WC predicts that trigonal LiCrTe₂ [P3̄m1, trigonal] has an enthalpy of formation of -0.5 eV per atom. HSE06+D3(BJ) gives C4H4I2ZnN2 [Imma] (at 1.5 GPa) a calculated E_g of 2.4 eV. vdW-DF-C09 gives orthorhombic IrPtCu₂Al₂ [Fmm2, orthorhombic] a mean density of states in a window of roughly ±0.2 eV centred on E_F of 0.493 states/eV per atom. revTPSS predicts that TiRhCu2Ni2 [Imm2] has a mean density of states in a window of roughly ±0.2 eV centred on E_F of 0.806 states/eV per atom. SevenNet-0 (machine-learned potential) gives SnCd2S2Se [I4mm] (+1.5% biaxial strain in the (110) plane) (remark: doubtful: it relaxed to a cell whose proportions differ from the given one's by over 8%) a cell volume per atom of 25 A^3/atom. HSE gives hexagonal TiFeAs [P6̄2m, hexagonal] a cell volume per atom of 13 A^3/atom. HSE gives monoclinic Sc₈Co₄SnSb₃ [Cm, monoclinic] a mean density of states in a window of roughly ±0.4 eV centred on E_F of 0.213 states/eV per atom. GW (G0W0@r2SCAN) predicts that monoclinic Ba₂Bi₂O₇ [C2/m, monoclinic] (biaxial ε_∥ = -3.6%, (010) plane) has a calculated minimum vertical band gap of 3.181 eV. r²SCAN gives rhombohedral Zr₂Ta₃Cr [R3̄m, rhombohedral] a mean density of states in a window of roughly ±0.2 eV centred on E_F of 1.388 states/eV per atom. r2SCAN+D3(BJ) gives Sn2S3Se [Cm] an a of 13.65 angstrom, a cell parameter along the b axis of 3.702 angstrom, a lattice parameter c of 6.404 angstrom, a density of 4.789 g/cm³ and a ⟨d_NN⟩ of 2.592 angstrom. GGA-PBEsol gives tetragonal CaWMnP₂ [I4̄m2, tetragonal] a net magnetization of 0.4 μ_B/atom. vdW-DF3-opt2 predicts that orthorhombic RuTe₅ [Cmmm, orthorhombic] has a cell volume per atom of 28 A^3/atom.